La3Au2 (R-3c) by HISS -> DOS within ~0.2 eV of EF 0.985 states/eV per atom, total energy with respect to the I4/mmm structure 56.53 meV per atom
Ca2SnS2Se2 (I4/mmm, tetragonal) by DFT-PBEsol -> heat of formation -1.0 eV atom⁻¹
ZrTi4Se10 (P-3m1), at 4 GPa by optB86b-vdW -> DOS within ~0.4 eV of EF 0.368 states/eV per atom
PdS (P63/mmc, hexagonal), -1% biaxial strain parallel to (0001) by DFT-PBEsol -> a-axis length 3.551 Å, lattice parameter c 5.713 Å, mass density 7.372 g cm⁻³, average nearest-neighbor distance ⟨dNN⟩ 2.499 Å, shortest bond length from Pd to its first coordination sphere 2.499 Å, longest Pd bond length in the first coordination shell 2.857 Å; vs lab value: unstrained PdS (P42/m): density 6.7 g/cm³ (300 K)
delta-TiH2 (Fm-3m, cubic), +1% uniaxial deformation along [110] by DFT-PBEsol -> softest optical mode frequency at q = 0 (negative if unstable) 1128 1/cm
CrFeH (Pmma) by DFT-PBEsol -> DOS within ~0.2 eV of EF 0.775 states/eV per atom, shear modulus (VRH average) 187.0 GPa, VRH Young's modulus 461.3 GPa, Hill-averaged Poisson ratio 0.234, longitudinal wave speed cL in a polycrystal 8.247 km s⁻¹, isotropic aggregate VS 4.862 km s⁻¹
PdNi7Ge4 (P-3m1) by DFT-HSE06 -> DOS within ~0.4 eV of EF 0.371 states/eV per atom
Mo4Cu3 (Fmmm) by DFT-PBEsol -> heat of formation 0.2 eV atom⁻¹
TaVSi2As2 (P4mm, tetragonal), +3.6% biaxial strain parallel to (110) by PET-OMAD-S (machine-learned potential) -> elastic strain energy 41.65 meV per atom, mean in-plane normal stress in the tension-positive convention 11.43 GPa
ordered Si0.5Ge0.5 (Cm, monoclinic) by DFT-PBEsol (remark: doubtful: the gap is so narrow that the bands may be inverted) -> directionally averaged hole effective mass (harmonic mean) 0.231 mₑ
NaCl3 (R-3m), +0.5% uniaxial strain along [1-100] by DSH -> calculated min. direct gap 5.542 eV
PuSe2 (P4/nmm, tetragonal), +0.5% biaxial strain parallel to (001) by DFT-PBEsol -> net magnetic moment μ 1.6 μB/atom